Calculated properties

a-HfO2 (6.7 OH/nm²), reaction Mo(C6H6)2 → Mo(C6H6)* + C6H6, 1.19 nm² supercell; HSE06-D3(BJ)//r²SCAN+rVV10 (remark: r2SCAN+rVV10 missed its lab check on barriers; a lower path may exist; a structure isn't fully relaxed; one patch of a glass that a learned potential made; the saddle covers only part of the step; the saddle may be that of another motion); ETS relative to the separated reactants: 0.45 eV